## hydroxylated (101) face of α-cristobalite SiO2 with 4.9 OH nm⁻² present as single silanols, band of the umbrella of SiH3 bonded to O (mixed with the O-Si stretch of SiH3 bonded to O; the lower in wavenumber of 2 such; one mode per cell) at the reacting site after the step Hf-O-H* + SiH3(NiPr2) → Hf-O-SiH3* + HNiPr2 (earlier: HfCl4 binds at O-H and loses Cl as HCl, then H2O replaces the grafted group's Cl with OH, releasing HCl (three times)), cell area 1.6 nm²
DFT-PBEsol results
remark: not checked against measurements; the product may have lower forms; rough, from few k-points
in-plane IR intensity per cell (x + y): 170 km/mol

## Si(100)-(2×1):H,OH (one of each per dimer, OH at the same end of every dimer in a row), band of the rock of CH3 bonded to Si (mixed with the antisymmetric Si-C stretch of CH3 bonded to Si; the 3rd highest in wavenumber of 3 such; 3 modes per cell) at the reacting site after the step O-H* + SiMe3(NMe2) → O-SiMe3* + HNMe2, cell area 1.2 nm²
rev-vdW-DF2 results
remark: not checked against measurements; the product may have lower forms
infrared band strength per cell for out-of-plane polarisation: 0.5 km/mol